First-principles data

monoclinic ScTlSiS<sub>4</sub> (P2<sub>1</sub>, monoclinic) / DFT-r2SCAN / calculated density: 4.11 g/cc / energy relative to competing phases: 27 meV/atom / crystal binding energy relative to isolated atoms: 4.46 eV atom⁻¹
trigonal ZrSn<sub>2</sub>S<sub>6</sub> (zirconium tin sulfide) (P-31m, trigonal) / r2SCAN+rVV10 / shear modulus G: 19 GPa / elastic modulus: 48 GPa
rhombohedral Mg<sub>19</sub>Al<sub>6</sub>O<sub>28</sub> (magnesium aluminum oxide) (R-3m, rhombohedral), nonmagnetic calculation / DFT-r2SCAN / enthalpy of formation: -3.0 eV atom⁻¹
tetragonal intermetallic HfGa<sub>2</sub>Al (P4/mmm, tetragonal) / DFT-r2SCAN / calculated density: 8.57 g/cc / crystal binding energy relative to isolated atoms: 4.29 eV atom⁻¹ / D(E<sub>F</sub>): 0.379 per eV per atom
monoclinic ScHf<sub>5</sub>S<sub>8</sub> (scandium hafnium sulfide) (Cm, monoclinic) / DFT-r2SCAN / shear modulus G: 53 GPa / elastic modulus: 135 GPa
orthorhombic Na<sub>3</sub>VSe<sub>4</sub> (sodium vanadium selenide) (Pnma, orthorhombic) / DFT-HSE06 / calculated band gap E<sub>g</sub>: 1.7 eV
triclinic CuMo<sub>2</sub>O<sub>6</sub> (copper molybdenum oxide) (P-1, triclinic) / r2SCAN+U / net magnetic moment μ: 0.0 μB/atom
GdGeBO5 (P21/c) / r2SCAN+U ΔSCF, scaled to measurement / estimated position of the lowest-energy 4f–5d absorption of trivalent cerium: 3.69 eV